First-principles data

* adsorbate-free Cu (111) facet, surface Cu atom (bonded to H and 9 Cu; 0.1 Å above the adsorbate-free surface's top heavy atom; one of 3 alike) beside the adsorbed product of the step aniline → NHPh* + H* (aniline dissociates at a bond to H), coverage 1.14 per nm²: r2SCAN+rVV10 (remark: the product may have lower forms) bond length Cu-H 1.73 Å, shortest bond length Cu-Cu 2.47 Å, longest bond length Cu-Cu 2.57 Å